compound, symmetry, case, method, remark, result
bare rutile GeO2(110), -, "ordered monolayer of the amine C18H39N (R-NH2 → RNH2*, R = octadecyl), packing density 4.2 molecules/nm², 3 per supercell", r²SCAN+rVV10 on rev-vdW-DF2 geometries, this kind of calculation missed its lab check; sensitive to the slab's thickness; such changes were mostly too negative; not every molecule is bonded to the surface, "work function shift relative to the uncoated surface, from the vacuum potential step in the absence of band bending -3.05 eV"
reaction Ni(CH3CH(CH2)NCHCHNCH(CH3)CH3)(iPr-dad)* → Ni(iPr-dad)* + CH3CH(CH2)NCHCHNCH(CH3)CH3* on Al-terminated NiAl(100), -, "iPr-dad: 1,4-diisopropyl-1,4-diazabutadiene", rev-vdW-DF2, this method puts whole depositions too far uphill, "surface reaction energy ΔE, each adsorbate in its own cell -1.13 eV"
gas-phase abstraction reaction of RuCl4 with CH3 to give RuCl3 and CH3Cl, -, -, transition-state theory with Eckart tunneling on PW6B95-D3(BJ)//ωB97X-D3(BJ), "not checked against measurements; a ground state's spin is unsure; needs a change of spin, so may be far slower; another path, which needs no crossing of spins, may set the rate; overstated, as the saddle lies below the reactants", log₁₀ of the high-pressure limiting rate coefficient in cm³ molecule⁻¹ s⁻¹ for the quartet channel at 100 °C -9.2; log₁₀ of the high-pressure limiting rate coefficient in cm³ molecule⁻¹ s⁻¹ for the quartet channel at 200 °C -9.2; log₁₀ of the high-pressure limiting rate coefficient in cm³ molecule⁻¹ s⁻¹ for the quartet channel at 300 °C -9.4; log₁₀ of the high-pressure limiting rate coefficient in cm³ molecule⁻¹ s⁻¹ for the quartet channel at 400 °C -9.6
ZrB2, No. 191, "chromium diffusion via vacancies, substitutional on the Zr site, paired with a Zr vacancy, chemical potentials limited by the elemental phases or spontaneous vacancy formation, competing compounds neglected", RPBE on r²SCAN geometries, the same calculation in r2SCAN missed its lab check; may not be converged with the cell's size; diffusion in real samples may be far faster, activation energy for diffusion including vacancy formation in the zirconium-rich limit 9.82 eV; activation energy for diffusion including vacancy formation in the boron-rich limit 6.83 eV
an O vacancy with added N near the interface of amorphous SiO2 on amorphous InGaZnO4, -, 5.6 Å into the amorphous SiO2 from interface 1, DFT-r2SCAN, one site in one model; not checked against measurements, "binding energy of N relative to a free N atom (positive if bound), charge state +1 before and after binding 2.38 eV; binding energy of N relative to a free N atom (positive if bound), charge state 0 before and after binding 5.19 eV"
free h-BN monolayer in vacuum, -, "one impact of a neutral 50 eV Ar atom, incident at 75° from the normal, on a line that passes 1.75 Å from N at the top and 1.78 Å from B at the top, slab at 0 K, depths below the host's highest atom, negative above it", r²SCAN molecular dynamics, "one trajectory, not a mean", total kinetic energy of the slab atoms after 0.8 fs 0.00 eV; total kinetic energy of the slab atoms after 5 fs 0.00 eV; total kinetic energy of the slab atoms after 9.2 fs 0.00 eV; total kinetic energy of the slab atoms after 13.4 fs 0.00 eV; total kinetic energy of the slab atoms after 17.6 fs 0.00 eV; total kinetic energy of the slab atoms after 21.8 fs 0.01 eV
aqueous-phase HCl attack that cleaves the Hf–O bond of the Hf-silicate model cluster Hf(OSiH3)2(OH)-OSiH3, -, "via initial addition of the incoming ligand to the metal, 1 M etchant as a preformed complex, 3 added explicit waters", ωB97M-V/SMD//B3LYP-D4, "this method missed its lab check; includes the metal's uptake of water; the metal may hold too few waters; forms with a further bridge, which can be much lower, were left out", ΔE_elec of the product complex vs. separated reactants -123.8 kJ mol⁻¹
the gas-phase protolysis MoO2(NH2)Br + NH3 → MoO2(NH2)2 + HBr, -, -, CCSD(T)//ωB97X-D3(BJ), "the same calculation in ωB97M-V missed its lab check on activation energies; the saddle lies below the separated products; its basis overbinds saddles with such heavy atoms, so the barrier is probably too low", "Δ‡H at 298 K (singlet PES, referenced to separated reactants) 58.5 kJ mol⁻¹"
gas-phase dissociative electron attachment e⁻ + Co(CO)2(NO)(NMe3) → Co(CO)(NO)(NMe3)⁻ + CO, -, -, PBE0-D3(BJ)//ωB97X-D3(BJ), not checked against measurements, thermochemical threshold E_th(0 K) 0.88 eV
amorphous In-Ga-Zn oxide (In:Ga:Zn = 2:1:2), -, "Ga atom (neighbours O at 1.79, 1.85 and 1.96 Å; nearest metal Zn at 2.88 Å; 1.83 Å from the defect) with the most spin in its sphere at an O vacancy with one H 3.8 Å away (charge 0; as H on metal; the missing O was bonded to 2 In and 1 Zn; the metals nearest to the vacant site are Zn at 1.6 Å, Ga at 1.8 Å, Zn at 2.2 Å, Zn at 3.1 Å and In at 3.1 Å)", DFT-r2SCAN, not checked against measurements; a learned potential made the glass; this method's Ga and In couplings were 30 to 70% too small in two measured radicals; the isotropic part lacks core polarization; this form is never the stable one in HSE06, Fermi contact term of the ⁶⁹Ga nucleus 1465 MHz; gallium-69 principal hyperfine value of least magnitude 1401 MHz; principal ⁶⁹Ga hyperfine coupling constant of intermediate magnitude 1408 MHz; gallium-69 principal hyperfine parameter A of largest magnitude 1587 MHz
SiH2CH3 on Si-terminated C54 TiSi2(111) with a preadsorbed chlorine density of 10.3 × 10¹⁴ atoms/cm², -, A = 1.36 nm², rev-vdW-DF2, the surface itself rearranges; the layer rearranges into a lower form than its reference; the layer has a lower arrangement that the search missed; may include a further rebuilding of the surface, minimum Si-Si bond length between adsorbate and surface 2.48 angstrom; minimum adsorbate–surface Si–Ti distance 2.52 angstrom; minimum adsorbate–surface H–Ti distance 1.85 angstrom; minimum adsorbate–surface H–Si distance 1.76 angstrom; C–H bond length in the adsorbate 1.10 angstrom; C–Si bond length in the adsorbate 1.87 angstrom
Re, No. 194, zinc on a lattice site (Zn_Re), RPBE on r²SCAN geometries, not checked against measurements, E_sol(Zn) vs. bulk Zn 0.81 eV